DFT results

lithium bismuthide [P6_3/mmc], neutral lithium vacancy (11-fold site), 24-site supercell, μ_Li at the Li-rich limit by SevenNet-0+D3(BJ) (machine-learned potential) => formation enthalpy 1.07 eV
PdSeS [P2_1/c], neutral palladium vacancy (site 1 of 2), 24-atom supercell, elemental reference states by SCAN (remark: doubtful: it includes the strain energy of another functional's geometry) => formation enthalpy 1.61 eV
HfGe2Si3N8 [C2], neutral germanium vacancy, 28-atom supercell, elemental reference states by r²SCAN (remark: doubtful) => formation enthalpy 5.72 eV
SrBaH4 [P4/mmm], neutral H vacancy, 24-atom cell, from the pure elements by PBEsol (remark: doubtful: it includes the strain energy of another functional's geometry) => formation enthalpy 0.68 eV
PtSeTe [P3m1], neutral fluorine at an interstitial site, 27-atom supercell, elemental reference states by r²SCAN (remark: doubtful: it includes the strain energy of another functional's geometry) => formation enthalpy -0.45 eV
W3MoSi8 [P2/m], neutral silicon vacancy (site 1 of 4), 24-atom supercell, elemental reference states by SCAN (remark: doubtful: it includes the strain energy of another functional's geometry) => formation enthalpy 3.01 eV
Ti2CuAl [Pmmm], neutral Cu-on-Al antisite, 32-atom cell, from the pure elements by PET-OMat-S (machine-learned potential) => formation enthalpy 0.83 eV
Ga4AlAs5 [Cm], neutral arsenic self-interstitial, 30-atom supercell, elemental reference states by MS2 (remark: doubtful: it includes the strain energy of another functional's geometry) => formation enthalpy 3.75 eV